We ran DFT-r2SCAN on KNaSmNbO₅ (P4/nmm, No. 129) and found that its EFG Vzz (K) is 2.04 ×10²¹ V/m², its η of the EFG at K is 0.00, its absolute value of eQV_zz/h at the potassium nucleus is 2.98 MHz, its highest K NQR frequency is 1.49 MHz, its EFG Vzz (Na) is 0.74 ×10²¹ V/m² and its η of the EFG at Na is 0.00.
When Nb₆WPt (I4/mmm, No. 139) is calculated with DFT-r2SCAN, the resistivity–mean free path product along the worst axis is 14.7 ×10⁻¹⁶ Ω m².
We ran DFT-r2SCAN on Sc₂PdAg (P4/mmm, No. 123) and found that its interband ε2 at 3 eV is 6.9 and its interband ε2 at 5 eV is 10.
We ran r2SCAN+rVV10 on TlSrTaS₄ (P2₁/m, No. 11) and found that its electron DOS effective mass is 1.4 m_e, its Nc at 300 K is 4.3e+19 cm⁻³, its CB1–CB2 separation is 0.20 eV, its hole effective mass is 1.3 m_e, its mdh* is 3.5 m_e and its hole effective density of states (Nv) at 300 K is 1.6e+20 cm⁻³.